the gas-phase dissociative ionization e⁻ + SiCl3(dmae) → SiCl2(dmae)⁺ + Cl + 2 e⁻ (dmae: 2-dimethylaminoethoxo) was studied in PBE0-D3(BJ)//ωB97X-D3(BJ) (remark: not checked against measurements), where its thermochemical threshold energy at 0 K equals 9.28 eV.
Within a collision-limit estimate on PBE0-D3(BJ), the gas-phase reaction TeHI → TeH + I (remark: not checked against measurements; spin-orbit coupling is treated only roughly) is found to have a log10 of an upper bound on the high-pressure rate constant in s⁻¹ (200 °C) of -2.9, a log10 of an upper bound on the high-pressure rate constant in s⁻¹ (300 °C) of 0.2 and a log10 of an upper bound on the high-pressure rate constant in s⁻¹ (400 °C) of 2.4.
an isolated Ag atom on suspended defect-free single-layer 2H-MoS$_{2}$, strained 2% biaxially in tension (transition state for permeation through the layer) was studied in r2SCAN+rVV10, where its distance from the sheet's mid-plane equals 0.00 Å, its Bader charge of Ag equals 0.21 e, its Hirshfeld moment of Ag equals 0.04 μB, its net spin moment equals 1 μB, its shortest Ag-S distance equals 2.40 Å and its shortest Ag-Mo distance equals 2.49 Å.
S on O's site next to a vacancy of O in alpha-quartz SiO2 (P3221) (net spin 0 μB at charge 0 and 1 μB at charge -1) was studied in HISS (remark: the same atoms are lower as another defect; such values missed their lab check), where its vertical photoionization energy (electron release from charge -1) equals 2.36 eV and its vertical emission energy if radiative (hole capture at charge -1) equals 6.62 eV.
Within r2SCAN+rVV10, a substrate-free Hf$_{0.5}$Zr$_{0.5}$O$_{2}$ film with a thickness of 6 cation layers, cut parallel to the (100) plane of the polar Pca21 crystal (polar c axis, layer-by-layer Hf/Zr ordering, 2 adsorbed HF per face per 26 Å² surface unit cell) (remark: not checked against measurements) is found to have a mean bond length of OH bound to 2 cations (at the polarization's negative face) of 2.12 Å and a mean Bader charge of OH bound to 2 cations (at the polarization's negative face) of -0.64 e.
tantalum-doped 2H-WS$_{2}$ (P63/mmc) at a doping concentration of 2.3×10²¹ cm⁻³ (12.5% of W sites) (neutral dopants periodically arranged in the layered bulk, cell fixed to the undoped r2SCAN+rVV10 one, spin-orbit interaction omitted) was studied in TASK on r2SCAN+rVV10 geometries (remark: the same calculation in HSE06 missed its lab check), where its theoretical change in the band gap (undoped host with as many holes in jellium) equals 0.011 eV, its optical effective mass (undoped host with as many holes in jellium) equals 0.839 m_e and its unscreened plasma energy (undoped host with as many holes in jellium) equals 1.94 eV.
Within HSE06 on r2SCAN+rVV10 geometries, monolayer GaS supported by a polar CuInP$_{2}$S$_{6}$ monolayer (√3×√3/1×1 supercell, twist angle 30°, polar layer strained to match, its polarization pointing toward GaS, which is on its Cu side) (remark: not checked against measurements) is found to have a valence band maximum relative to the vacuum above (at K in the supercell's folded zone) of -6.547 eV, a share of the valence band maximum on layer 1 from the bottom of 100 %, a share of the valence band maximum on layer 2 from the bottom of 0.00 %, a conduction band minimum relative to the vacuum above (at Γ in the supercell's folded zone) of -3.856 eV, a share of the conduction band minimum on layer 1 from the bottom of 94 % and a share of the conduction band minimum on layer 2 from the bottom of 6 %.
the F adatom defect in free-standing monolayer SnO was studied in rev-vdW-DF2 (remark: such values missed their lab check), where its transition level above valence band (-1/-2) equals 3.90 eV, its transition level below conduction band (-1/-2) equals -0.85 eV, its transition level relative to the vacuum level (-1/-2) equals -1.68 eV, its transition level above valence band (+1/-1) equals 0.94 eV, its transition level below conduction band (+1/-1) equals 2.10 eV and its transition level relative to the vacuum level (+1/-1) equals -4.64 eV.
Cleavage along a (111) plane doped with Mg at Cu sites in Cu (Fm$\bar{3}$m) (Mg coverage 4.52 atoms nm⁻² or 1 per 4 primitive 1×1 cells, no net cell charge, cleavage through a 2.06 Å interlayer gap) was studied in PBEsol on rescaled r2SCAN geometries (remark: not checked against measurements), where its relaxed work of separation (both faces together) equals 2.78 J/m².
a threefold-coordinated N with a dangling bond (bonded to three Ga) near the Al$_{2}$O$_{3}$/GaN(0001) interface (1.1 Å into the GaN from interface 2, the N face, (000-1), of GaN against Al2O3, total charge 0, reaction: N-H + H′2 → N-H′ + HH′) was studied in r²SCAN (remark: one path at one site in one model; not checked against measurements), where its energy of the initial state relative to the neutral passivated site alone and H2 in the gas equals 0.97 eV, its energy of the transition state relative to the neutral passivated site alone and H2 in the gas equals 2.80 eV and its energy of the final state relative to the neutral passivated site alone and H2 in the gas equals 0.97 eV.
Within r2SCAN on r2SCAN+rVV10 geometries, a surface Ru atom (bonded to 6 Al and 4 Ru, and to O of the adsorbate; 0.1 Å above the adsorbate-free surface's top heavy atom) beside intact adsorbed SiMe3(OMe) on bare RuAl(110) (coverage 1.00 per nm²) (remark: at best metastable, as a reacted form is lower) is found to have a Bader charge of Ru (ground state) of -1.51 e and a Bader charge of Ru (with the core hole, counting its charge) of -1.37 e.
HfO$_{2}$, polar orthorhombic phase (Pca21) (single-domain (101) epitaxial film at -3% in-plane biaxial strain, 1 ∥ long axis, 3 ∥ polarization defined relative to the fluorite phase) was studied in GGA-PBEsol (remark: not checked against measurements), where its elastic constant C11 equals 444 GPa, its elastic constant C22 equals 387 GPa, its elastic constant C33 equals 394 GPa, its elastic constant C23 equals 142 GPa, its elastic constant C13 equals 142 GPa and its elastic constant C12 equals 198 GPa.